DFT results

As measured, undoped SnTe (NaCl type, Fm-3m) has a band gap of 0.3 eV. HISS predicts that a Pb dopant on a Sn site in SnTe (Pnma, No. 62) (on 1 of 16 sublattice sites) has a calculated widest gap in the density of states around EF of 0.758 eV and a calculated ε(lowest unoccupied) − ε(highest occupied) of 0.758 eV.
DFT-PBEsol gives L12 Cu3Zn a density of states within about 0.4 eV of the Fermi energy of 0.286 states/eV per atom.
DFT-r2SCAN predicts that a Zn dopant on an In site in CuInSiTe4 (I-4, No. 82) (on 1 of 5 sublattice sites) has a substitutional energy of 0.45 eV.
optPBE-vdW gives ZrAgAl (I4mm, No. 107) a density of states within about 0.2 eV of the Fermi energy of 0.477 states/eV per atom and an average vF of 4.453 10⁵ m/s.